crystal; symmetry; case; method; remark; result
zinc-blende BP; F-43m; Cr on B's site, neutral, 3 unpaired electrons; r2SCAN + T-matrix; "not checked against measurements; leaves out scattering by the defect's spin or reorientation; rough, as its electronic state depends on the k-points"; frequency of resonant phonon scattering 2.2 THz
bare C54-phase TiSi2(001); -; "reaction Hf(NMe2)4 → Hf(NMe2)3* + NMe2* (Hf(NMe2)4 = tetrakis(dimethylamido)hafnium) at a full inhibitor layer of trimethoxy(propyl)silane (bound by Si(nPr)(OMe)3 → SiC5H13O2* + CH3O*; 1.3 per nm²), A = 1.57 nm², P = 10 Pa"; transition-state theory on rev-vdW-DF2//r2SCAN+rVV10; "not checked against measurements; from a constrained structure, not a true saddle; the slab has a lower form; with estimated vibrations"; "log10 of the net turnover frequency in s⁻¹ at 150 °C, neglecting competing reactions -23.5; log10 of the net turnover frequency in s⁻¹ at 250 °C, neglecting competing reactions -20.4; log10 of the net turnover frequency in s⁻¹ at 350 °C, neglecting competing reactions -18.4"
monoclinic HfO2; P21/c; Mg on Hf's site, charge -1, spin 1/2, about C1 symmetry, nucleus: Mg with 6 O at 2.02 to 2.25 Å, part of the defect, 2.17 Å from the atom with the most spin; r2SCAN on HSE06 geometries; this charge is never the stable one; "C_Q(²⁵Mg) 4.45 MHz; integrated spin magnetization in the atom's Voronoi volume -0.004 electrons"
gas-phase reaction RuCl3 + SiH4 → RuHCl2 + SiH3Cl; -; -; transition-state theory on CCSD(T)//PBE0-D3(BJ); "not checked against measurements; the program warned about an electronic state; the reactants first form a complex; oxidative addition wasn't searched"; "base-10 logarithm of the per-molecule reaction rate in s⁻¹ at 300 °C and p(co-reactant) = 100 Pa 6.3; base-10 logarithm of the per-molecule reaction rate in s⁻¹ at 400 °C and p(co-reactant) = 100 Pa 5.8"
the reaction Mo((CH3)3CN)2(N(CH3)2)2(NH2)* → Mo((CH3)3CN)2(N(CH3)2)(NH2)* + N(CH3)2* on Mo/N-terminated β-Mo2N(001); -; -; optB88-vdW//rev-vdW-DF2; the same calculation in rev-vdW-DF2 missed its lab check; transition-state energy relative to the adsorbed reactant 0.17 eV
the product complex of the gas-phase ligand exchange RhCl3 + Zn(C2H5)2 → Rh(C2H5)Cl2 + Zn(C2H5)Cl; -; singlet; ωB97M-V//ωB97X-D3(BJ); "not checked against measurements; a ground state's spin is unsure"; enthalpy relative to the separated reactants at 298 K -351.3 kJ/mol
diamond cubic Si; -; N_Si–Ge_Si center, charge 0, spin 1/2, about C3v symmetry, nucleus: Si with 4 Si at 2.35 to 2.36 Å, 7.6 Å from the atom with the most spin, mean of 3 alike; r2SCAN on HSE06 geometries; sensitive to the k-mesh; integrated spin magnetization in the atom's Voronoi volume 0.008 electrons
NH2-covered SiO2(101) in the α-cristobalite phase with an areal density of 4.9 NH2/nm²; -; reaction N-H* + HfCl4 → N-HfCl3* + HCl, A = 1.63 nm², P = 10 Pa; transition-state theory on HSE06-D3(BJ)//r2SCAN+rVV10; "r2SCAN+rVV10 missed its lab check on sticking probabilities; the slab has a lower form; the surface is metastable, as it has a lower form"; "Arrhenius activation energy referenced to the adsorbed state at 250 °C 1.06 eV; log10 of the rate constant from the adsorbed state in s⁻¹ at 250 °C 1.3; log10 of the reverse rate constant in s⁻¹ at 250 °C 11.5; log10 of the reaction probability per impingement at T = 250 °C -0.3"